DFT results

Pt₃Si₈Ta₅ (Pm), +2.25% (001) biaxial strain, out-of-plane dimension fixed / PET-OMAD-S (machine-learned potential) / energy relative to the unstrained cell 15.81 meV/atom / mean in-plane stress, positive in tension 6.929 GPa
Al8AsPSb6 (Amm2), +1.8% shear strain between [001] and [100] / mBJ (remark: doubtful) / hole mass (harmonic mean over directions) 0.386 m_e